ZnTe (P63mc, No. 186), Sb dopant on a Te site, site 2b at 1/3 2/3 0.47; r2SCAN+rVV10 with HSE06 band edges; zero-phonon transition energy for electron capture by the q = 0 defect 1.86 eV; lattice relaxation energy for electron capture by the 0 charge state 0.13 eV; mean phonon energy of the q → q − 1 electron-capture transition with q = 0 22 meV; lower-bound Huang-Rhys factor for capture of an electron by the defect with charge 0 5.7; classical energy barrier to non-radiative electron capture by the defect in charge state 0 6.02 eV; PL band maximum ħω_max for radiative capture of a CBM electron in charge state 0 1.74 eV
ZnCa5O6 (C2/m, No. 12), interstitial H; r2SCAN with HSE06 band edges; ZPL position for hole capture by a center of charge -1 3.26 eV; structural relaxation energy after a defect of charge -1 captures a hole 1.82 eV; luminescence band maximum for radiative capture of a hole by the defect with charge -1 1.44 eV; full width at half maximum of the emission band at 300 K for hole capture at charge -1 0.81 eV
pyrochlore Ti2Tm2O7, interstitial Ti; HSE06 (remark: 4f levels left out); (+4/+3) thermodynamic transition level above the valence band edge 3.04 eV; (+4/+3) thermodynamic transition level below the conduction band edge 1.37 eV; (+3/+2) thermodynamic transition level above the valence band edge 3.46 eV; (+3/+2) thermodynamic transition level below the conduction band edge 0.95 eV; (-3/-4) thermodynamic transition level above the valence band edge 4.06 eV; (-3/-4) thermodynamic transition level below the conduction band edge 0.35 eV
ThCrS3 (Pnma, No. 62), (010)-oriented surface, outermost layer a half layer of Cr, subsurface S, from the bulk band edges; HSE06; valence band maximum below the vacuum level 6.05 eV
4H-SiC, diffusion of interstitial Cu, 1+ charge state; r2SCAN; Em (3D) 1.67 eV
alpha-quartz SiO2 (P3221), Al on Si's site next to interstitial F; HSE06 (remark: Al_Si–F_i(0) can rearrange into a lower defect; Al_Si–F_i can rearrange into a lower defect); (+1/0) thermodynamic transition level above the valence band edge 0.11 eV; (+1/0) thermodynamic transition level below the conduction band edge 7.68 eV; (0/-1) thermodynamic transition level above the valence band edge 2.40 eV; (0/-1) thermodynamic transition level below the conduction band edge 5.38 eV
MnGe2F6 (P21/c, No. 14), (010)-oriented surface, outermost layer Ge, subsurface F, F and F; r2SCAN+U; mean of the two principal surface stresses (tension positive) 0.0 N/m
Ti9ScN9 (P-1, No. 2), (010)-oriented surface, outermost layer a half layer of Ti, subsurface TiN; r2SCAN; surface energy σ 2.86 J/m²
SnTeS4 (C2/m, No. 12); HSE06; theoretical single-layer band gap 1.43 eV
PdScY (Pnma, No. 62), (101)-oriented surface, outermost layer YPd, subsurface Y; r2SCAN; work function 3.18 eV
Mo3FeS4 (P-1, No. 2), (010)-oriented surface, outermost layer FeS, subsurface S; r2SCAN; surface relaxation Δz of the outer Fe atoms (relative to the slab center, outward positive) -0.99 angstrom; surface relaxation Δz of the outer S atoms (relative to the slab center, outward positive) 0.10 angstrom
In3ZnAsTe4 (P1, No. 1), (2-10)-oriented surface, outermost layer ZnIn3AsTe3, subsurface Te, from the bulk band edges; HSE06; valence band maximum below the vacuum level 5.59 eV
Nb8SrO14 (Pbam, No. 55), (110)-oriented surface, outermost layer Nb, subsurface 2 O, from the bulk band edges; r2SCAN; E_vac − E_CBM 4.19 eV
zircon-type HfSiO4, Al–Ti complex (Al(Si)–Ti(Hf)); HSE06; pairing energy (isolated defects minus complex) for Al(Si)^{•} + Ti(Hf)^{•} → (Al(Si)-Ti(Hf))^{••} 0.35 eV; pairing energy (isolated defects minus complex) for Al(Si)^{•} + Ti(Hf)^{×} → (Al(Si)-Ti(Hf))^{•} 0.35 eV; pairing energy (isolated defects minus complex) for Al(Si)^{×} + Ti(Hf)^{×} → (Al(Si)-Ti(Hf))^{×} 0.24 eV; pairing energy (isolated defects minus complex) for Al(Si)′ + Ti(Hf)^{×} → (Al(Si)-Ti(Hf))′ 0.19 eV; pairing energy (isolated defects minus complex) for Al(Si)′ + Ti(Hf)′ → (Al(Si)-Ti(Hf))′′ -0.35 eV; pairing energy (isolated defects minus complex) for Al(Si)′ + Ti(Hf)′′ → (Al(Si)-Ti(Hf))′′′ -0.75 eV
In0.75Fe1.25O3 (R-3c, No. 167), random solid solution; HSE06; theoretical Eg 3.44 eV
ternary skutterudite Rh2Ge3Se3, (01-12)-oriented surface, outermost layer Se, subsurface Ge, from the bulk band edges; HSE06; valence band maximum below the vacuum level 4.91 eV
ordered Ge0.1875Si0.8125 (P1, No. 1), neutral missing Si atom, site 1a at 0.88 0.79 0.98, Si-rich; r2SCAN; formation energy E_f 3.59 eV
Ga2ZnGeN4 (I-42m, No. 121), missing Ga atom; r2SCAN with HSE06 band edges; (+3/+2) thermodynamic transition level above the valence band edge 0.42 eV; (+3/+2) thermodynamic transition level below the conduction band edge 2.57 eV; (0/-1) thermodynamic transition level above the valence band edge 1.55 eV; (0/-1) thermodynamic transition level below the conduction band edge 1.44 eV; (-2/-3) thermodynamic transition level above the valence band edge 2.41 eV; (-2/-3) thermodynamic transition level below the conduction band edge 0.58 eV
Y2Ni3RhGa4 (P-4m2), (001) surface, ending in Y over Ni and, on the other side, ending in Ga over NiRh; r2SCAN; average surface energy 1.66 J/m²; mean direction-averaged surface stress (tensile positive) 1.6 N/m
BiLuO3 (C2/c, No. 15), (11-1)-oriented surface, outermost layer O, subsurface BiO2, from the bulk band edges; r2SCAN; valence band maximum below the vacuum level 6.66 eV
m-HfO2, Ti–Li complex (Ti(Hf)–Li(i)); PBE0; pairing energy (isolated defects minus complex) for Ti(Hf)^{•} + Li(i)^{•} → (Ti(Hf)-Li(i))^{••} 0.33 eV; pairing energy (isolated defects minus complex) for Ti(Hf)^{×} + Li(i)^{•} → (Ti(Hf)-Li(i))^{•} 0.40 eV; pairing energy (isolated defects minus complex) for Ti(Hf)′ + Li(i)^{•} → (Ti(Hf)-Li(i))^{×} 0.78 eV; pairing energy (isolated defects minus complex) for Ti(Hf)′′ + Li(i)^{•} → (Ti(Hf)-Li(i))′ 1.20 eV
Nb2S9 (P-1, No. 2), N dopant on a S site, site 2i at 0.01 0.58 0.79; HSE06; (0/-1) thermodynamic transition level above the valence band edge 0.76 eV; (0/-1) thermodynamic transition level below the conduction band edge 1.28 eV
Al7BN8 (Cm); r2SCAN; formation energy per atom -1.46 eV atom⁻¹
ordered Mg0.75Hg0.25S (Pmn21, No. 31), N dopant on a S site, site 4b at 0.24 0.34 0.13; r2SCAN with HSE06 band edges (remark: further charges may be stable); (+3/+2) thermodynamic transition level above the valence band edge 0.23 eV; (+3/+2) thermodynamic transition level below the conduction band edge 2.99 eV; (+2/+1) thermodynamic transition level above the valence band edge 0.52 eV; (+2/+1) thermodynamic transition level below the conduction band edge 2.70 eV; (+1/-1) thermodynamic transition level above the valence band edge 1.10 eV; (+1/-1) thermodynamic transition level below the conduction band edge 2.12 eV